Calculated properties

Formula & Symmetry & Theory & Result \\
\hline
La4CoBi & C2/m & r²SCAN & magnitude of C$_{Q}$(Bi) 189 MHz; position of the highest-frequency peak in the bismuth NQR spectrum 31.1 MHz \\
Y3AgGa2 & P-3m1 & r²SCAN & average QTAIM charge of Y 1.53 e; average QTAIM charge of Ag -1.36 e; average QTAIM charge of Ga -1.61 e \\
Th$_{2}$RuSe & R$\bar{3}$m, No. 166 & r2SCAN+rVV10 & ρλ along the worst axis 145 ×10⁻¹⁶ Ω m² \\
Zr2ON2 & C2/m & r2SCAN shifted to the HSE06 gap & n$_{∞}$ 2.56; clamped-ion dielectric permittivity ε(∞) 6.55; 589 nm refractive index 2.72; Δn(λ → ∞) 0.468; double refraction for 589 nm light 0.630; constringence 11 \\